{"compound": "trigonal CdZnSSe", "space_group": "P3m1, No. 156", "system": "-1% biaxial strain in the (0001) plane", "method": "CHGNet 0.3.0 (machine-learned potential)", "volume [Å^3/atom]": 24.7}
{"compound": "orthorhombic InAl5Sb6", "space_group": "Pmm2, No. 25", "method": "PET-MAD-S 1.6 (machine-learned potential)", "volume [Å^3/atom]": 30.4}
{"compound": "cubic Cs2ReCl6", "space_group": "Fm-3m, No. 225", "method": "DFT-PBE", "polycrystalline Poisson's ratio ν (Hill average)": 0.279, "longitudinal wave speed cL in a polycrystal [km s⁻¹]": 2.068, "polycrystalline shear wave velocity [km s⁻¹]": 1.146, "θD from the mean sound velocity [K]": 118.8}
{"compound": "CoRh2O4", "space_group": "Fd-3m", "system": "+1% biaxial strain in the (001) plane", "method": "DFT-PBEsol", "computed direct band gap [eV]": 0.274}